Simulation summary

Compound	Space group	System	Method	Remark	Result	lab value
AlZn2BaGe	I4mm, No. 107	neutral Zn vacancy, 25-atom host supercell	PBEsol	-	density of states within about 0.4 eV of the Fermi energy 0.351 states/eV per atom	-
GaNiV	P63/mmc, No. 194	-	MACE-MPA-0 (machine-learned potential)	-	ΔEf -0.31 eV atom⁻¹	-
W8Ta3Zr	P3m1, No. 156	-	r²SCAN	-	polycrystalline shear wave velocity 2.331 km/s; Debye temperature derived from elastic moduli 299.5 K	-
Au3Sc	Pmmn, No. 59	(001) face, thickness t = 5.0 Å	HSE06	-	calculated Eg 0.00 eV	-
Mn3V2Ta	P4/mmm, No. 123	(110) face, thickness t = 8.2 Å	r²SCAN	doubtful	mean nearest-neighbor separation 2.521 Å; separation of the film's two opposite outermost atomic planes 6.833 Å; closest atom–atom distance 2.502 Å	-
PtFe3	I4/mmm, No. 139	-	r²SCAN	-	density of states within about 0.2 eV of the Fermi energy 0.741 states/eV per atom; electron spin polarization in an energy window around EF -63.12 %; maximum spin magnetic moment on a single atom 3.159 Bohr magnetons	PtFe3 (Cu3Au type, Pm-3m): ordered moment 2.7 μB (for Fe, 4.2 K, atomically ordered)
Ga2MgTe4	R-3m, No. 166	-	LDA	doubtful: it includes the strain energy of another functional's geometry	ΔEf -0.41 eV atom⁻¹	-
Ru4VHf5	P4/mmm, No. 123	(110) face, thickness t = 6.8 Å	HSE06	-	calculated Eg 0.00 eV	-
In7P5Sb2	P1, No. 1	neutral P-on-Sb antisite (site 1 of 2), 28-atom supercell, elemental reference states	r2SCAN+rVV10+SOC	doubtful: it includes the strain energy of another functional's geometry	defect formation enthalpy ΔHf -0.27 eV	-
Co4LaCaP4	P4/mmm, No. 123	-	HSE06	-	magnetic moment per atom 0.36 Bohr magnetons per atom	-
Ru5CrV6	Immm, No. 71	-	PBEsol+DMFT	-	max. long-lived d moment (PM state) 0.288 Bohr magnetons; instantaneous d-shell moment (maximum over sites) 1.894 Bohr magnetons; quasiparticle mass enhancement 1/Z 1.287	-
ZnW8N9	R3m	close pair	PBEsol	-	energy of the pair relative to the two isolated defects 0.405 eV	-